rev-vdW-DF2 predicts that the RhAl(110) slab with one H atom substituted at the Al site 2.2 Å below its Al/Rh-terminated surface (side-of-vacancy site for H, vacancy formation energy included) (remark: this method missed its lab check on pure metals) has a substitution energy of H for Al, H from gaseous ½ H$_2$, Al returned to solid Al of 2.85 eV and a segregation energy E$_{seg}$ with respect to the same type of site at a depth of 4.3 Å (negative if this site is favoured) of 0.01 eV. BEEF-vdW on rescaled rev-vdW-DF2 geometries gives Pd_Ir in the first atomic plane of stepped Ir(211) (remark: the same calculation in rev-vdW-DF2 missed its lab check on pure metals) a substitutional energy of Pd at the Ir site (μ_Pd and μ_Ir from the pure solids) of -0.61 eV and a segregation energy E$_{seg}$ with respect to the same type of site at a depth of 4.6 Å (negative if this site is favoured) of -1.12 eV. RPBE on rescaled rev-vdW-DF2 geometries predicts that Si-terminated C49-TiSi$_2$(021) with H in place of one Si atom 0.3 Å below the surface (axes a < c < b, H sits at the side of the vacancy, whose formation is included) (remark: the same calculation in rev-vdW-DF2 missed its lab check on pure metals; the real surface would probably be partly covered by its own adatoms) has a substitution energy of H for Si, H from gaseous ½ H$_2$, Si returned to solid Si of 0.44 eV and a segregation energy E$_{seg}$ with respect to the same type of site at a depth of 5.1 Å (negative if this site is favoured) of -1.47 eV. RPBE on rescaled rev-vdW-DF2 geometries gives Sc_Al in Al$_3$Ti(110) (Al termination, depth 4.0 Å) (remark: the same calculation in rev-vdW-DF2 missed its lab check on pure metals) a substitutional energy of Sc at the Al site (μ_Sc and μ_Al from the pure solids) of 0.59 eV. rev-vdW-DF2 gives Ir substituted for one N atom 2.1 Å below the TiN(100) surface (Ir does not stay on-site when relaxed) (remark: this method missed its lab check on pure metals) an E$_f$(Ir_N) with μ_Ir from bulk Ir and μ_N = E(NH$_3$, g) − 3/2 E(H$_2$) of 6.62 eV and a segregation energy E$_{seg}$ with respect to the same type of site at a depth of 4.3 Å (negative if this site is favoured) of -0.60 eV. RPBE on rescaled rev-vdW-DF2 geometries predicts that a substitutional H atom in the top layer of Pt(111) (side-of-vacancy site for H, vacancy formation energy included) (remark: the same calculation in rev-vdW-DF2 missed its lab check on pure metals) has a substitution energy of H for Pt, H from gaseous ½ H$_2$, Pt returned to solid Pt of 0.46 eV and a segregation energy E$_{seg}$ with respect to the same type of site at a depth of 4.6 Å (negative if this site is favoured) of -0.06 eV. r²SCAN predicts that Cu-site Pt in amorphous Cu$_{50}$Zr$_{50}$ (site-averaged) (remark: not checked against measurements; a learned potential made the glass) has a substitutional energy with respect to bulk platinum and bulk copper of -1.93 eV. BEEF-vdW on rescaled rev-vdW-DF2 geometries gives Nb in place of one Si atom in the top plane of the Si-terminated MnP-type RhSi(011) surface (axes b < a < c) (remark: the same calculation in rev-vdW-DF2 missed its lab check on pure metals) a substitutional energy of Nb at the Si site (μ_Nb and μ_Si from the pure solids) of 1.97 eV. r2SCAN+rVV10 on rescaled rev-vdW-DF2 geometries gives substitutional W on the Ta site 0.9 Å below the N-terminated ε-TaN(10$\bar{1}$1) surface (remark: the same calculation in rev-vdW-DF2 missed its lab check on pure metals) a substitutional energy of W at the Ta site (μ_W and μ_Ta from the pure solids) of 1.64 eV and a segregation energy E$_{seg}$ with respect to the same type of site at a depth of 3.3 Å (negative if this site is favoured) of 0.06 eV. RPBE on r2SCAN geometries gives Ru-site Be in amorphous Ru$_{70}$Ta$_{30}$ (site-averaged) (remark: not checked against measurements; a learned potential made the glass) a substitutional energy with respect to bulk beryllium and bulk ruthenium of -0.34 eV. BEEF-vdW on rescaled rev-vdW-DF2 geometries predicts that substitutional Cu at a site 0.3 Å below the Ru(10$\bar{1}$1) surface (remark: the same calculation in rev-vdW-DF2 missed its lab check on pure metals) has a substitutional energy of Cu at the Ru site (μ_Cu and μ_Ru from the pure solids) of -0.03 eV and a segregation energy E$_{seg}$ with respect to the same type of site at a depth of 4.4 Å (negative if this site is favoured) of -0.88 eV. RPBE on rescaled rev-vdW-DF2 geometries predicts that Sc in place of one Al atom 4.0 Å below the Al-terminated Al3Ta(110) surface (remark: the same calculation in rev-vdW-DF2 missed its lab check on pure metals) has a substitutional energy of Sc at the Al site (μ_Sc and μ_Al from the pure solids) of 0.71 eV.